{"compound": "Zr6Co2N", "space_group": "C2/m", "system": "(203) surface", "method": "DFT (r2SCAN)", "work function [eV]": 3.5}
{"compound": "MgIn2N2", "space_group": "R-3m", "system": "carriers: electrons", "method": "HSE06 with spin-orbit coupling where it matters, at 300 K", "density-of-states mass of the electrons in HSE06 [mₑ]": 0.12}
{"compound": "La36NbW5O72 (lanthanum niobium tungsten oxide)", "space_group": "P-1, no. 2", "method": "DFT-PBEsol", "net moment [μB/atom]": 0.0}
{"compound": "BiMg7Ta16O48", "space_group": "Fmmm", "method": "hybrid DFT (HSE06)", "net moment [μB/atom]": 0.0}
{"compound": "Zr15VSi16 (zirconium vanadium silicide)", "space_group": "Cm, no. 8", "method": "DFT (r2SCAN)", "shear modulus [GPa]": 97, "Young's modulus [GPa]": 238}
{"compound": "NbSb7F40", "space_group": "P-1, no. 2", "method": "rev-vdW-DF2", "density [g/cm³]": 3.99, "energy above competing phases [meV/atom]": 10}
{"compound": "Hf24GeSi7O64", "space_group": "P-42m", "method": "hybrid DFT (HSE06)", "calculated band gap [eV]": 6.3}
{"compound": "Ta2Mo intermetallic", "space_group": "I4/mmm, no. 139", "system": "(103) face", "method": "r²SCAN+rVV10", "surface energy [J/m2]": 3.1}
{"compound": "BaMg5Cu2 intermetallic", "space_group": "Immm, no. 71", "system": "(121) face", "method": "DFT (r2SCAN)", "surface energy [J/m2]": 0.7}
{"compound": "ZrMo2O8 (zirconium molybdenum oxide)", "space_group": "C2/m, no. 12", "method": "r²SCAN+rVV10", "static permittivity": 17}
{"compound": "La3Sb2S", "space_group": "Fddd, no. 70", "method": "rev-vdW-DF2", "volume [Å³/atom]": 31}
{"compound": "Bi7Zn16GaV8O48", "space_group": "P1", "method": "DFT (r2SCAN)", "net moment [μB/atom]": 0.0}
{"compound": "Sr3CdS4 (strontium cadmium sulfide)", "space_group": "P-43m, no. 215", "method": "DFT (r2SCAN)", "depth of the self-trapped hole's level [eV]": 0.99, "hole self-trapping energy [eV]": 0.37}
{"compound": "Li15TlTa16O48", "space_group": "P-1", "method": "r²SCANh", "calculated band gap [eV]": 3.0}
{"compound": "Fe4Pt", "space_group": "I4/m", "method": "DFT (r2SCAN)", "volume [Å³/atom]": 13}
{"compound": "ScHf3Si4", "space_group": "Pm", "method": "DFT (r2SCAN)", "remark": "66% if the elements aren't told apart", "share of the equilibrium shape on its main form of face [%]": 33.6}